First-principles data

Calculations on O on B's site beside O on N's site in free-standing monolayer h-BN with dielectric-dependent range-separated hybrid r²SCAN (remark: the same atoms are lower as another defect; such values missed their lab check) yield a transition level above valence band (+1/0) of 1.06 eV, a transition level relative to the vacuum level (+1/0) of -6.78 eV, a transition level above valence band (0/-1) of 5.96 eV and a transition level relative to the vacuum level (0/-1) of -1.88 eV.
Calculations on O at an interstitial site in amorphous In-Ga-Zn oxide (In:Ga:Zn = 1:1:2 at. ratio) (at a site where it rests at charge 0 as a peroxide ion, with O bonded to In at 2.17 Å, Zn at 2.25 Å, In at 2.31 Å, and O bonded to Zn at 1.95 Å, In at 2.12 Å) with DD-PBE0 (remark: a learned potential made the glass; not checked against measurements, and a related check on crystals missed; a single hole may be bound too weakly; one site in one model) yield an effective correlation energy U of -0.70 eV.
Calculations on solid Mn(C11H21Si2)2 (C11H21Si2 has SMILES C[Si](C)(C)c1cc[c-]([Si](C)(C)C)c1) (crystal of discrete molecules packed in P21/c, 4 f.u. in the primitive cell) with rev-vdW-DF2 (remark: this method missed its lab check on differences between like compounds; this functional's sublimation energies depend on the pseudopotentials) yield a static sublimation energy (no vibrations) of 145.9 kJ/mol, a sublimation enthalpy at 298 K (estimated as the static energy minus 2RT) of 141.0 kJ/mol, an energy to separate the crystal into unrelaxed molecules of 154.8 kJ/mol and an energy change of a free molecule on relaxing from its shape in the crystal of -8.9 kJ/mol.
Calculations on the gas-phase conversion of BCl3 to BCl2PH2 via protonolysis by PH3 with release of HCl with transition-state theory with Eckart tunneling on r²SCAN-D4//ωB97X-D3(BJ) (remark: the same calculation in ωB97M-V missed its lab check on rates) yield a log10 of the rate constant in cm³ molecule⁻¹ s⁻¹ (100 °C, high-pressure limit) of -28.3, a log10 of the rate constant in cm³ molecule⁻¹ s⁻¹ (200 °C, high-pressure limit) of -25.0, a log10 of the rate constant in cm³ molecule⁻¹ s⁻¹ (300 °C, high-pressure limit) of -22.8 and a log10 of the rate constant in cm³ molecule⁻¹ s⁻¹ (400 °C, high-pressure limit) of -21.2.
With r²SCAN ΔSCF on r²SCAN+rVV10 geometries, we obtain for a C atom (in C2H5; bonded to 3 H and C) of reacted ZnEt2 (split into C2H5Zn (on O) and C2H5 (on Al)) on pristine surface of amorphous Al2O3 (surface concentration Γ = 0.90 nm⁻²) (remark: not checked against measurements; one small patch, and a learned potential made the glass; other products may be lower) a core-level C 1s binding-energy shift (relative to C bonded to 3 H and C in gaseous ZnEt2) of -0.29 eV, an initial-state part of the C 1s shift (relative to C bonded to 3 H and C in gaseous ZnEt2) of 0.63 eV and a final-state (screening) part of the C 1s shift (relative to C bonded to 3 H and C in gaseous ZnEt2) of -0.92 eV.
With harmonic transition-state theory on r²SCAN+rVV10//rev-vdW-DF2, we obtain for the reaction Mo((CH3)3CN)2(N(CH3)2)2* → Mo(CH3C(CH2)(CH3)N)((CH3)3CN)(N(CH3)2)2* + H* on Si-terminated tetragonal MoSi2(112) precovered with 3.6 I per nm² (1.65 nm² cell) (remark: the same calculation in rev-vdW-DF2 missed its lab check on clean surfaces' barriers; the barrier may be too high, as the path starts above the reactants' lowest state; may be too fast, as any rise to the separated fragments isn't counted) a log10 of the forward rate constant in s⁻¹ (200 °C) of -7.2, a log10 of the forward rate constant in s⁻¹ (300 °C) of -3.7 and a log10 of the forward rate constant in s⁻¹ (400 °C) of -1.1.
With optB88-vdW//rev-vdW-DF2, we obtain for SiH2(a) → SiH(a) + H(a) on the Ir(100) facet (remark: not checked against measurements) a reaction energy (each species adsorbed separately) of -1.57 eV.
Calculations on the reaction O-H* + Sn(NMe2)4 → O-Sn(NMe2)3* + HNMe2 (first ligand exchange) on Si(100)-(2×1) with one OH and one H per dimer, all OH on the same side of the dimer row (cell cross-section 1.18 nm² parallel to the surface) with HSE06-D3(BJ)//r²SCAN+rVV10 (remark: not checked against measurements) yield an adsorption energy before reaction (negative if bound) of -1.28 eV, a reaction energy (from the separated reactants to the separated products) of -1.41 eV, a reaction energy (from the separated reactants to the adsorbed products, before desorption) of -1.84 eV and a desorption energy of the gaseous product of 0.44 eV.
Calculations on Si2Cl6(ads) → SiCl2SiCl3(ads) + Cl(ads) on Si-terminated C54-TiSi2(111), Cl-precovered at 8.8 nm⁻² (1.36 nm² of surface per periodic cell) with rev-vdW-DF2 (remark: the layer has a lower arrangement that the search missed; the surface itself rearranges; counts from the reactant's rearranged layer; the search may have missed a lower arrangement of the layer; may include a further rebuilding of the surface) yield a Si-Cl distance in the transition state (breaking bond) of 2.58 Å, a magnitude of the transition state's imaginary frequency (rigid slab) of 139 cm-1, a net Bader charge on the adsorbate in the transition state of -0.38 e and a zero-point correction to the forward barrier of -0.03 eV.
Calculations on the 14 Ga atoms in amorphous In-Ga-Zn-O (In:Ga:Zn = 3:1:1) (quenched structure 8, no defects) with r²SCAN with semicore states (remark: such values missed their lab check; a learned potential made the glass) yield a mean size of the quadrupole coupling C_Q of ⁷¹Ga (over all) of 16.8 MHz, a mean size of the quadrupole coupling C_Q of ⁷¹Ga (over the 8 bonded to 4 O) of 15.6 MHz and a mean size of the quadrupole coupling C_Q of ⁷¹Ga (over the 5 bonded to 5 O) of 18.3 MHz.
With RPBE, we obtain for a 4-atom Sb cluster on bare CoSi2(111), ending in a Si-Co-Si trilayer (unreacted with the surface) (remark: the same calculation in r2SCAN+rVV10 missed its lab check) an energy of the heaped or upright form less the flat-lying form of 1.38 eV.
With binary-encounter-Bethe (BEB) theory on G0W0 levels//ωB97X-D3(BJ), we obtain for gaseous SbOF (name: fluorooxoantimony) (remark: not checked against measurements) an electron-impact ionization rate coefficient (Maxwellian electrons, kT = 2 eV) of 1.1e-16 m³/s, an electron-impact ionization rate coefficient (Maxwellian electrons, kT = 3 eV) of 1.1e-15 m³/s, an electron-impact ionization rate coefficient (Maxwellian electrons, kT = 5 eV) of 7.8e-15 m³/s and an electron-impact ionization rate coefficient (Maxwellian electrons, kT = 10 eV) of 4.3e-14 m³/s.
With r²SCAN with half a core hole, we obtain for the mean spectrum of 8 random O atoms in amorphous InZnO_x (In/Zn = 2/1) (quenched structure 6, no defects, broadening of 1 eV, energy axis shifted so the ZnO peak matches experiment) (remark: such values missed their lab check; a learned potential made the glass) an onset of the O K-edge absorption (where the cross-section reaches 0.25 Mb) of 531.50 eV, a centroid of the O K-edge absorption (over 528 to 548 eV) of 538.46 eV, a peak energy of the O K-edge absorption (1st of 2 peaks) of 533.7 eV and a peak energy of the O K-edge absorption (2nd of 2 peaks) of 537.3 eV.
Calculations on a Si dangling bond (backed by two Si and one Ge) with added OH near the interface of SiO2 on Si0.5Ge0.5(001) strained to Si (0.8 Å deep in Si0.5Ge0.5, measured from interface 2) with HISS (remark: one site in one model; the site was built around H, so may be tight; a lower structure may be missing; its depth differs with its charge; not checked against measurements) yield a passivation reaction energy (negative if exothermic) exchanging atoms with O2 molecules and H2 molecules (Fermi level at mid-gap of Si0.5Ge0.5) of -4.30 eV and a passivation reaction energy (negative if exothermic) from H2O, releasing 1/2 H2 (Fermi level at mid-gap of Si0.5Ge0.5) of -1.54 eV.
Calculations on a subsurface F interstitial in NiSi(010) (Ni/Si termination) (b < a < c setting, least strongly bound F of an adlayer of 5.2 nm⁻² (3/cell), others kept on the surface, lowest-energy site at 2.15 to 4.3 Å depth) with RPBE on rescaled rev-vdW-DF2 geometries (remark: the same calculation in rev-vdW-DF2 missed its lab check on pure metals) yield an energy relative to F on the surface of 4.29 eV.
Calculations on the reaction O-H* + O-Zr(OH)3* → (O)2Zr(OH)2* + H2O (condensation; following O-H* + ZrCl4 → O-ZrCl3* + HCl and then O-ZrCl3* + H2O → O-ZrCl2(OH)* + HCl and then O-ZrCl2(OH)* + H2O → O-ZrCl(OH)2* + HCl and then O-ZrCl(OH)2* + H2O → O-Zr(OH)3* + HCl; the grafted Zr is bonded to two O and one OH of the surface) on m-HfO2(-111) surface with mixed hydroxylation, 2.3 bridging and 2.3 terminal OH per nm² (cell cross-section 1.31 nm² parallel to the surface) with r²SCAN+rVV10 yield a zero-point correction to the activation barrier of -0.06 eV and a zero-point correction to the reaction energy (to the separated products) of -0.05 eV.
Calculations on a Hf atom (bonded to 5 O at 1.99 to 2.15 Å; 4.9 Å from the defect's centre; 0.8 Å into the amorphous HfO2 from the interface) at interstitial O (charge 0; 0.3 Å into the amorphous HfO2 from the interface) in a stack of amorphous HfO2 film on amorphous SiO2 with HSE06 ΔSCF (remark: atoms' shifts narrowly missed their lab check; one small model of the interface; a lower structure may be missing; the frozen core made Hf's shifts 21% too large in test molecules) yield a core-level Hf 4f binding-energy shift (relative to the mean line inside the amorphous HfO2 without the defect) of 0.21 eV.
Calculations on C diffusion along the Σ9 (114)[1-10] symmetric tilt grain boundary in fcc Rh with r2SCAN meta-GGA (remark: this method missed its lab check) yield an activation energy including any defect formation (along [1-10]) of 0.78 eV, an activation energy including any defect formation (along [22-1]) of 1.90 eV, an activation energy in the easiest direction minus the bulk's of -0.83 eV and an activation energy in the easiest direction minus the bulk's, plus the segregation energy of -1.38 eV.
With RPBE, we obtain for a single Ir adatom at a square-microfacet (A-type) step on the Re(0001) surface (remark: the same calculation in r2SCAN+rVV10 missed its lab check on barriers) a hopping barrier on the upper terrace of 0.636 eV, a hopping barrier along the step's foot of 1.316 eV, a barrier for descending the step by a hop, from its upper edge of 0.877 eV, a Ehrlich-Schwoebel barrier by a hop (descent saddle less terrace saddle) of -0.034 eV, a barrier for descending the step by exchange, from its upper edge of 0.818 eV and a Ehrlich-Schwoebel barrier by exchange (descent saddle less terrace saddle) of -0.093 eV.
With transition-state theory on rev-vdW-DF2 with r²SCAN+rVV10's prefactor, we obtain for Al single adatom on graphene, 3% biaxial stretch (remark: the same calculation in r2SCAN+rVV10 missed its lab check on barriers) a rate per path of hopping in the easiest direction (25 °C) of 4.9e+10 s⁻¹.
Calculations on the complex formed by a substitutional vanadium impurity at the Si site and a substitutional S impurity at the C site in 4H-SiC (4H polytype, charge 0, spin 3/2, on the quasi-cubic site of C and the quasi-cubic site of Si, about Cs symmetry, nucleus: C with 3 Si at 1.81 to 1.83 Å and 1 V at 2.02 Å, 2.02 Å from the atom with the most spin) with r²SCAN on HSE06 geometries (remark: in a test radical the isotropic part was over 25% off the all-electron value) yield an isotropic ¹³C hyperfine coupling a of -6.47 MHz and an axial ¹³C hyperfine coupling b (A∥ = a + 2b) of -1.00 MHz.
Calculations on the encounter complex for gas-phase conversion of ZrHF3 and BH3 into ZrH2F2 and BH2F by ligand exchange (2S+1 = 1) with ωB97X-D3(BJ) yield an entropy at 298 K and 1 bar relative to the separated reactants of -147.1 J/(mol K), a Zr-B distance (additional bond between the two reactants) of 2.31 Å, a Zr-B Mayer bond order (additional bond between the two reactants) of 0.52, a Zr-H distance (additional bond between the two reactants) of 2.15 Å, a Zr-H Mayer bond order (additional bond between the two reactants) of 0.23 and a H-B distance (additional bond between the two reactants) of 1.25 Å.
Calculations on a water impurity in amorphous Ga2O3 (one extra H2O, in molecular form or as two OH groups) (at a site beside a void where it rests at charge 0 as two hydroxyls, with O bonded to Ga at 1.82 Å, Ga at 2.08 Å, and O bonded to Ga at 1.88 Å, Ga at 1.98 Å, Fermi level at the conduction band minimum, against water vapour) with HSE06 (relaxed in HSE06) (remark: a learned potential made the glass; not checked against measurements, and a related check on crystals missed; without dispersion; one site in one model) yield a formation energy (charge 0) of -1.30 eV.
With RPBE//rev-vdW-DF2, we obtain for the C(CC)CCHCHCH ring adsorbed on Al/Ru-terminated RuAl(110) (remark: the same calculation in rev-vdW-DF2 missed its lab check) a formation energy (against CH4(g) and H2(g)) of 10.19 eV.
Calculations on GaSb (F-43m) with Ge on 3.12% of the Sb sites (5.5×10²⁰ cm⁻³) (periodic array of neutral dopants, at the undoped r2SCAN+rVV10 lattice) with r2SCAN meta-GGA (remark: not checked against measurements) yield a calculated change in the band gap from the dopants' lattice strain alone of 0.055 eV.
With optB88-vdW on rev-vdW-DF2 geometries, we obtain for an ordered monolayer of the carboxylic acid C13H26O2 (R-COOH → RCOO* + H*, R = dodecyl, H* on a surface anion) on pristine (0001) surface of hexagonal La2O3 (coverage 4.99 molecules nm⁻², 2 per surface cell) (remark: this kind of calculation missed its lab check; such changes were mostly too negative; includes a rearrangement of the surface) a change in work function on coating (the step in the vacuum level, with no band bending) of -0.42 eV.
Calculations on the decomposition of surface-bound CH3OH to surface-bound CH3O and H on Mo(110) with 1.7 coadsorbed C6H6 per nm² (1.75 nm² of surface per periodic cell) with rev-vdW-DF2 (remark: this method missed its lab check on clean surfaces' barriers; any barrier to entering the layer is left out) yield an energy of the transition state relative to the gas-phase reactant of -0.46 eV.
Calculations on a Zn atom (bonded to 4 O; 3.18 Å from the defect) at an O vacancy (charge +2; the missing O was bonded to 1 Ga and 3 Zn; nearest metals Zn at 2.3 Å, Zn at 2.5 Å, Zn at 2.6 Å, Ga at 2.8 Å and Zn at 3.2 Å) in amorphous In-Ga-Zn-O (In:Ga:Zn = 1:3:6) with r2SCAN meta-GGA (remark: such values missed their lab check; a learned potential made the glass; includes a lasting rearrangement of the glass; the sign means little, as η is near 1) yield a quadrupole coupling C_Q of ⁶⁷Zn of 22.8 MHz and a field-gradient asymmetry η of 0.94.
Calculations on MoOI3 on Si-terminated Mo5Si3(110) with detailed balance with unit sticking on RPBE//rev-vdW-DF2 (remark: the same calculation in rev-vdW-DF2 missed its lab check on binding energies) yield a log10 of the desorption rate constant in s⁻¹ (200 °C) of -1.4, a log10 of the desorption rate constant in s⁻¹ (300 °C) of 2.3 and a log10 of the desorption rate constant in s⁻¹ (400 °C) of 4.8.
Calculations on the band of the Si-N stretch of NH2 bonded to Hf and Si (mixed with the rock of NH2 bonded to Hf and Si; one mode per cell) at the reacting site after the step N-H* + HfCl4 → N-HfCl3* + HCl on (10-10) face of beta-Si3N4 carrying 4.5 NH2 sites and 4.5 NH sites per nm² (cell covering 1.3 square nanometres) with DFT (PBEsol) (remark: not checked against measurements; the product may have lower forms; rough, from few k-points) yield an infrared intensity (per cell, summed over both in-plane directions) of 26 km/mol.
With r²SCAN-D4/SMD//B3LYP-D4, we obtain for Si–N bond cleavage in Si(OH)3-N(CH3)SiH3 (a cluster model of SiCN) by F⁻ in aqueous solution (associative pathway, 3 additional explicit waters, etchant concentration 1 mol/L) (remark: this method missed its lab check) a Gibbs energy of the third intermediate relative to the separated reactants (adduct, 25 °C) of 29.7 kJ/mol, a Gibbs energy of the fourth transition state relative to the separated reactants (Si-N breaks, 25 °C) of 33.0 kJ/mol and a Gibbs energy of the product complex relative to the separated reactants (25 °C) of -21.0 kJ/mol.
With r2SCAN meta-GGA, we obtain for a nitrogen dangling bond with two Si neighbours and one Ga neighbour plus an added H atom, near the interface of Si3N4 grown on the polar faces of Al0.25Ga0.75N (Al0.25Ga0.75N(0001) metal face/a-Si3N4 interface 1, 1.3 Å into the Si3N4) (remark: one site in one model; a lower structure may be missing; not checked against measurements) a binding energy (positive if bound) relative to interstitial H 5.7 Å into the amorphous Si3N4 (Fermi level at mid-gap of Al0.25Ga0.75N) of 1.33 eV.